interface of InAlN (31.25% In) with AlGaN (37.5% Al), strained to GaN (0001) / HSE06+SOC / electron barrier from the first layer into the second: 0.627 eV / calculated first layer's gap: 2.908 eV / calculated second layer's gap: 3.881 eV
cubic BaNbO$_{3}$(100) on top of tetragonal Si$_{3}$Ge(210) [diamond structure (310)] / r2SCAN+rVV10 with HSE06 band edges (remark: this method failed a lab check: a barrier's change between two metals on one substrate) / electron barrier: 0.50 eV / hole barrier: 0.32 eV
P42/mnm TiO2(110) on Fmmm Cs2P3(111) / r2SCAN+rVV10 with HSE06 band edges / valence offset (film less substrate): -2.80 eV / conduction offset (film less substrate): -0.81 eV
Si(110) contacted by Nb / r2SCAN with HSE06 band edges / electron barrier: 0.32 eV / hole barrier: 0.80 eV [measured: Nb on Si: Schottky barrier for electrons = 0.57 eV (5e+16 carriers per cm³, n-type, no sputter cleaning before Nb deposition), Schottky barrier for holes = 0.41 eV (p-type Si)]
BN(0001) (layered boron nitride type)/Rh(001) interface / r2SCAN+rVV10 (remark: this method failed its lab check) / work of separation: 0.59 J/m² / work of adhesion (at most twice the metal's surface energy): 0.59 J/m² / contact angle: 144 degrees
Pnma BaCO3(101) on Pm-3m SrTiO3(100) / r2SCAN+rVV10 with HSE06 band edges / valence offset (film less substrate): -0.51 eV / conduction offset (film less substrate): 2.42 eV
cubic Ge(110)/orthorhombic SrH$_{2}$(100) / r2SCAN+rVV10 / work of separation: 1.24 J/m² / shortest distance across: 1.60 Å / interface dipole: 0.26 eV
interface of In$_{0.25}$Al$_{0.75}$As$_{0.375}$P$_{0.625}$ with GaAs, strained to GaAs (110) / HSE06+SOC / electron barrier from the first layer into the second: -0.050 eV / hole barrier from the first layer into the second: -0.652 eV / calculated first layer's gap: 2.006 eV / calculated second layer's gap: 1.304 eV
Si(111) contacted by Mo$_{3}$Si, with interfacial Ti / r2SCAN with HSE06 band edges (remark: this method failed its lab check) / electron barrier: 0.56 eV / hole barrier: 0.56 eV
P6/mmm LaCu2(10-11) on Fm-3m CrN(100) / r2SCAN+rVV10 / shortest distance across: 1.98 Å / interface dipole: -0.67 eV
CdTe(001) contacted by Be / r2SCAN with HSE06 band edges (remark: this method failed a lab check: a barrier's change between two contacts on one III–V crystal; this method failed a lab check: a barrier's change between two nitrides or other such compounds on Si or Ge) / electron barrier: 0.47 eV / hole barrier: 0.77 eV
tetragonal TiSb$_{2}$(110) on top of tetragonal SrCu$_{2}$O$_{2}$(100) / r2SCAN+rVV10 with HSE06 band edges (remark: this method failed a lab check: a barrier's change between two metals on one substrate) / electron barrier: 1.45 eV / hole barrier: 1.64 eV
film of crystalline Zr$_{3}$HfC$_{4}$ on amorphous HfO$_{2}$ / r2SCAN (remark: a learned potential made the glass) / work function of the parted electrode: 3.853 eV / unrelaxed work of separation: 2.023 J/m²
Fm-3m Au(111) on R-3m As(0001) / r2SCAN+rVV10 / work of separation: 1.00 J/m² / shortest distance across: 2.58 Å / contact potential: 0.85 eV
Zr2Si on CdSe(0001) / r2SCAN / interface energy: -0.20 J/m²
I4/mmm In(001) on P21 AsS2(100) / r2SCAN+rVV10 with HSE06 band edges (remark: this method failed a lab check: a barrier's change between two metals on one substrate) / electron barrier: 0.48 eV / hole barrier: 1.57 eV